According to r2SCAN, CrCu3O6 (space group R-3, No. 148) (remark: without LO-TO splitting) has a top optical phonon of 625 cm⁻¹. At the r2SCAN level, PS4Y (space group I41/acd, No. 142) (remark: without LO-TO splitting) shows a top optical phonon of 601 cm⁻¹.